{"compound": "Sc(SeH)S", "space_group": "Cmc21", "method": "HSE06+D3", "E_form [eV per atom]": -1.30}
{"compound": "orthorhombic W₂BeB", "space_group": "Amm2, no. 38", "system": "wavelength: 633, thickness: 10", "method": "r2SCAN meta-GGA", "plasma energy (minimum over polarisation directions) [eV]": 5.34, "R(633 nm) [%]": 50, "LSPR quality factor −ε′/ε″ (λ = 633 nm)": 0.05, "L* value": 74, "a*": 2, "b* color value (+ yellow, − blue)": -1}